Computed values

In2AlP3 in P-3m1, no. 164 was studied in PBE, where its electronic density of states near the Fermi level (within about 0.2 eV) equals 0.471 states/eV per atom. A (001)-oriented surface of Nb2VSi6 in C222, no. 21 (film thickness 19.5 Å) was studied in PBEsol, where its electronic density of states near the Fermi level (within about 0.2 eV) equals 0.614 states/eV per atom. AuBeSb in P6_3mc, no. 186 was studied in PBE, where its electronic density of states near the Fermi level (within about 0.2 eV) equals 0.127 states/eV per atom. An ultrathin sheet of MnFePBr in Pmm2, no. 25 (2-layer) was studied in rVV10, where its electronic density of states near the Fermi level (within about 0.2 eV) equals 0.676 states/eV per atom, its spin polarization ratio near the Fermi energy equals 43.39 % and its largest local magnetic moment (spin contribution) equals 2.458 μ_B. Within PBE, a sheet of HfVSe4 in P2/m (1 layer) is found to have an electronic density of states near the Fermi level (within about 0.2 eV) of 0.430 states/eV per atom, a spin polarization ratio near the Fermi energy of 77.02 % and a largest local magnetic moment (spin contribution) of 1.198 μ_B. A (010)-oriented surface of HfZrTiN3 in Imm2, no. 44 (film thickness 4.5 Å) was studied in PBE, where its electronic density of states near the Fermi level (within about 0.2 eV) equals 0.507 states/eV per atom. A (11-20)-oriented surface of IrNi3 in R-3m, no. 166 (film thickness 5.2 Å) was studied in r2SCAN+rVV10, where its electronic density of states near the Fermi level (within about 0.2 eV) equals 1.108 states/eV per atom, its spin polarization ratio near the Fermi energy equals -51.00 % and its largest local magnetic moment (spin contribution) equals 1.031 μ_B. Within LDA, a (010)-oriented surface of TaNbAsP in Imm2, no. 44 (film thickness 3.4 Å) (remark: doubtful) is found to have an electronic density of states near the Fermi level (within about 0.2 eV) of 0.664 states/eV per atom. PdNiGe2 in P2_1/m, no. 11 was studied in PBE, where its electronic density of states near the Fermi level (within about 0.2 eV) equals 0.369 states/eV per atom. A (100)-oriented surface of CrPAs in C2/m, no. 12 (film thickness 10.9 Å) was studied in PBEsol (remark: doubtful), where its electronic density of states near the Fermi level (within about 0.2 eV) equals 0.549 states/eV per atom. A (010)-oriented surface of Ti2CN in Pmmn, no. 59 (film thickness 4.2 Å) was studied in PBE, where its electronic density of states near the Fermi level (within about 0.2 eV) equals 0.405 states/eV per atom. Within PBE, a (11-20)-oriented surface of NiCu2Al in P3m1, no. 156 (film thickness 4.0 Å) is found to have an electronic density of states near the Fermi level (within about 0.2 eV) of 0.851 states/eV per atom. A (001)-oriented surface of Hf3C2N in I4/mmm, no. 139 (film thickness 20.6 Å) was studied in LDA (VWN), where its electronic density of states near the Fermi level (within about 0.2 eV) equals 0.184 states/eV per atom. A (110) film of Li (about 7 Å thick, with Ag for the outermost Li) was studied in LDA (VWN)+SOC, where its electronic density of states near the Fermi level (within about 0.2 eV) equals 0.337 states/eV per atom. A (11-20)-oriented surface of Ag2In in R3m, no. 160 (film thickness 7.6 Å) was studied in PBE (remark: doubtful), where its electronic density of states near the Fermi level (within about 0.2 eV) equals 0.301 states/eV per atom. The (11-20) surface of Si5CGe4 in R3m (5.6 Å film) was studied in LDA, where its electronic density of states near the Fermi level (within about 0.2 eV) equals 0.323 states/eV per atom. Within revPBE, a (110)-oriented surface of CsCl-type VMn (film thickness 6.0 Å) (remark: doubtful) is found to have an electronic density of states near the Fermi level (within about 0.2 eV) of 1.137 states/eV per atom. Within r²SCAN, a (100)-oriented surface of ordered Zr0.5Ti0.5Si in P2_1/m, no. 11 (film thickness 15.4 Å) is found to have an electronic density of states near the Fermi level (within about 0.2 eV) of 0.458 states/eV per atom. Within PBE, a (100)-oriented surface of ε-Au3In (film thickness 9.4 Å) is found to have an electronic density of states near the Fermi level (within about 0.2 eV) of 0.399 states/eV per atom. Al2Cu in P-3m1, no. 164 was studied in r²SCAN, where its electronic density of states near the Fermi level (within about 0.2 eV) equals 0.251 states/eV per atom and its ⟨v_F⟩ equals 9.675 10⁵ m/s. Within PW91, an ultrathin sheet of CdI2-type titanium ditelluride (1 monolayer) is found to have an electronic density of states near the Fermi level (within about 0.2 eV) of 0.498 states/eV per atom. A (10-10)-oriented surface of ZrNiAl in P-62m, no. 189 (film thickness 17.7 Å) was studied in PBEsol, where its electronic density of states near the Fermi level (within about 0.2 eV) equals 0.631 states/eV per atom. Within WC, a (001)-oriented surface of PdBiSb in P-1, no. 2 (film thickness 19.0 Å) is found to have an electronic density of states near the Fermi level (within about 0.2 eV) of 0.514 states/eV per atom. Ta2W in Fmmm, no. 69 was studied in vdW-DF-cx, where its electronic density of states near the Fermi level (within about 0.2 eV) equals 0.911 states/eV per atom and its ⟨v_F⟩ equals 5.705 10⁵ m/s.